At the DFT (r2SCAN) level, a dilute Bi solute in Hf3AlC (Cmcm, no. 63) shows a Bi solution energy E_sol of -0.78 eV, an enthalpy of solution of Bi at saturation of -0.20 eV and a V(cell with one Bi solute) − V(pristine cell) of 5.6 Å³.